DFT results

Q: What does HSE06 hybrid DFT give for PbGe [P3m1]?
A: The average DOS within approximately ±0.2 eV of the Fermi level is 0.334 states/eV per atom.

Q: What does SevenNet-0 (machine-learned potential) give for Mn2FeHf3Sb6 [P-31m]?
A: The K0 is 70 GPa.